DFT results

VN (P6$_3$/mmc) was studied in r2SCAN, where its formation energy equals -1.25 eV/atom. Experimentally, VN (Fm-3m) has a formation enthalpy of -217.2 kJ/mol (298 K).

Within r2SCAN, NaSbO(O2) (C2/m) is found to have a density of 3.99 g/cm³, a formation energy with respect to competing phases of 703 meV per atom and a cohesive energy of 3.51 eV/atom. Experimentally, NaSbO(O2) (brizziite, R-3) has a density of 4.82 g/cm³ (specific gravity).

Within r2SCAN, Mn$_6$V$_3$C (I4/mmm) is found to have a formation energy of -0.18 eV/atom.

K$_5$RbSi$_6$B$_{18}$ (P3m1) was studied in r2SCAN, where its shear modulus equals 86.9 GPa and its elastic modulus equals 201 GPa.

Within r²SCAN+DMFT at 600 K, paramagnetic, V$_6$Ti$_2$LaSr$_7$O$_{24}$ (R$\bar{3}$m) (double counting: following, bands: r2scan, kelvin: 600) is found to have a paramagnetic DMFT band gap of 0.0 eV.

Within r2SCAN, Al$_2$Co$_2$Mn$_2$SrGe$_2$ (I4mm) is found to have a bulk modulus B of 75 GPa.

the Ag$_3$InP$_2$O$_8$(111) surface (C2/m) was studied in r2SCAN (remark: may be polar), where its surface energy γ equals 0.59 J/m2.

Fe$_8$MgCu$_3$O$_{16}$ (P$\bar{4}$m2) was studied in r²SCAN+U, where its bulk modulus B equals 173 GPa.

Within r2SCAN, Nb5Si2 (Fmmm) is found to have a formation energy of -0.48 eV/atom.

TiNb2Fe4Sn (P4/mmm) was studied in r2SCAN, where its largest local moment equals 2.34 μB, its magnetization equals 0.00 T and its magnitude of the spin polarisation P at the Fermi energy equals 0.00 %.

Within r2SCAN, YRhB$_2$O$_6$ (P$\bar{3}$) is found to have a formation energy of -2.40 eV/atom.

Within r2SCAN, Zn$_5$Au$_4$Pd$_2$Co (P4/mmm) is found to have a largest local moment of 1.56 μB, a magnetization of 0.00 T, a magnitude of the spin polarisation P at the Fermi energy of 0.00 % and a magnetic energy difference ΔE = E$_{other}$ − E$_{FM}$ (lowest-energy other order) of -54.1 meV per magnetic atom.

the PbPd$_2$Na(110) surface (Fm$\bar{3}$m) was studied in r²SCAN+rVV10, where its surface energy γ equals 0.72 J/m2.

Rh$_2$Co (Pnma) was studied in r2SCAN, where its density equals 11.25 g/cm³, its formation energy with respect to competing phases equals 53 meV per atom, its cohesive energy equals 5.17 eV/atom and its DOS at E$_F$ equals 1.11 per eV per atom.

Within HSE06, MoFeGe (F-43m) is found to have a calculated smallest direct band-gap energy E$_g$,dir of 1.30 eV.

Within r2SCAN, InGe (P$\bar{1}$) is found to have an average volume per atom of 25.4 Å³/atom.